According to r²SCAN on r²SCAN+rVV10 geometries, a surface Ga atom (bonded to 4 O; 0.7 Å below the adsorbate-free surface's top heavy atom) beside reacted EtSH (split into C2H5S (on Ga) and H (on O)) on bare β-Ga2O3(010) (coverage 0.73 per nm²) (remark: the surface is metastable, as it has a lower form; other products may be lower) has a ground-state Bader charge of Ga of 1.87 e and an atoms-in-molecules (AIM) charge on Ga with the core vacancy present and its charge counted of 2.23 e.

At the DFT (r2SCAN) level, the F–P complex (FN–PN) in wurtzite GaN (q = 0) shows an atoms-in-molecules (AIM) charge of one gallium atom 1.8 Å from the defect's center of 0.91 e, a mean Bader charge on 2 Ga atoms at 2.5 Å from the defect centre of 1.67 e, an atoms-in-molecules (AIM) charge of one nitrogen atom 2.6 Å from the defect's center of -1.60 e, a mean Bader charge on 2 Ga atoms at 2.7 Å from the defect centre of 1.44 e, an atoms-in-molecules (AIM) charge of one gallium atom 3.0 Å from the defect's center of 1.63 e and a mean Bader charge on 2 N atoms at 3.2 Å from the defect centre of -1.60 e.

According to r²SCAN on r²SCAN+rVV10 geometries, a surface Ga atom (bonded to 3 O, and to F of the adsorbate; 1.5 Å below the adsorbate-free surface's top heavy atom) beside reacted NF3 (split into FNO (with O from the slab, with no bond to the surface), F (on Ga and Zn) and F (on Ga)) on amorphous InGaZnO4 with 6.9 OH groups/nm² (adsorbate coverage of 0.86 per nm²) (remark: one small patch, and a learned potential made the glass; the surface is metastable, as it has a lower form; other products may be lower) has a ground-state Bader charge of Ga of 1.93 e and an atoms-in-molecules (AIM) charge on Ga with the core vacancy present and its charge counted of 2.34 e.

According to DFT (r2SCAN), the O–Si complex (OAs–SiGa) in zinc-blende GaAs [F-43m] (q = 0) has an atoms-in-molecules (AIM) charge of one gallium atom 4.2 Å from the defect's center of 0.66 e, an atoms-in-molecules (AIM) charge of one arsenic atom 4.5 Å from the defect's center of -0.67 e, an atoms-in-molecules (AIM) charge of one gallium atom 5.3 Å from the defect's center of 0.67 e and an atoms-in-molecules (AIM) charge of one gallium atom 5.9 Å from the defect's center of 0.65 e.